First-principles data

According to DD-RSH-CAM, Sb substituting for Ca in Ca2Ta2O7 (Fd-3m) (1 in 8) has a total spin magnetic moment of the cell of 1 μ_B and a largest local magnetic moment (spin contribution) of 0.212 μ_B.
At the DFT-HSE06 level, the neutral point defect V_{Ag} (10-fold site) in monoclinic Ag5F3Br2 (C2/m, #12) (pure-element reservoirs, 30-atom supercell) (remark: doubtful: it includes the strain energy of another functional's geometry) shows a formation energy of 1.20 eV.
According to r²SCAN+D3(BJ)-ATM+SOC, hexagonal SnInAg6 (P-6m2, #187) (remark: doubtful) has a density of states N(E) averaged over approximately EF ± 0.4 eV of 0.250 states/eV per atom.
According to DFT-r2SCAN, a neutral Cd vacancy (next to 2 S and 2 Se) in Cd4SSe3 (Pmm2) (32-atom cell) has an average outward breathing displacement of the defect's nearest neighbours of -0.116 angstrom and a largest displacement magnitude among host-lattice atoms of 0.198 angstrom.
At the DFT (LDA) level, monoclinic SrGe2IBr5 (Cm, #8) (remark: doubtful) shows an electron effective mass of 0.51 m₀.
At the DFT-HSE06 level, orthorhombic Al12CoFe (Amm2, #38) shows a density of states N(E) averaged over approximately EF ± 0.4 eV of 0.282 states/eV per atom.
At the DFT-HSE06 level, orthorhombic Mg5S3TeSe (Imm2, #44) (remark: doubtful) shows an electron effective mass of 0.31 m₀.
At the MACE-MPA-0 (machine-learned potential) level, a neutral O vacancy (next to 2 Ca and 2 Sn) in CaSnO3 (P21/c) (40-atom cell, from the pure elements) shows a formation energy of 4.57 eV.
According to AM05, the point defect As_{Si} in orthorhombic Ir2Si (Pnma, #62) (substitution level 1/8) (remark: doubtful: it includes the strain energy of another functional's geometry) has a substitutional energy of 2.04 eV.
At the DFT-r2SCAN level, rhombohedral NbBa3NaO6 (R-3c, #167) shows a calculated largest Eg near the Fermi energy of 3.624 eV and a calculated energy of the lowest unoccupied state relative to the highest occupied state of 3.624 eV.
According to PBEsol+DMFT, a (0 1 0) slab of monoclinic VAgSrTe3 (P21/m, #11) (6.3 Å thick film) has a largest long-lived d-shell local moment in the paramagnetic state of 2.579 μ_B and a largest equal-time local magnetic moment of any d shell of 2.892 μ_B.
At the DFT-PBEsol level, the neutral point defect V_{C} (site 3 of 5) in monoclinic WTa2Zr2C5 (Cm, #8) (pure-element reservoirs, 30-atom supercell) shows a formation energy of 0.77 eV.
According to PET-MAD-S 1.6 (machine-learned potential), monoclinic In3AlS4 (Pm, #6) (remark: doubtful: it relaxed to a cell whose proportions differ from the given one's by over 8%) has a volume of 24.4 Å³ per atom.
At the rMS-RPBEl level, a (1 1 0) slab of cubic GaPdY2 (Fm-3m, #225) (12.4 Å thick film) shows an electron work function of 3.25 eV.
At the DFT (LDA) level, a (10-10) slab of hexagonal Hf2As (P-62m, #189) (18.7 Å thick film) shows a density of states N(E) averaged over approximately EF ± 0.2 eV of 0.656 states/eV per atom.
At the DFT-HSE06 level, the point defect Si_{P} in cubic trithorium tetraphosphide (I-43d, #220) (substitution level 1/16) shows a calculated energy of the lowest unoccupied state relative to the highest occupied state of 0.000 eV.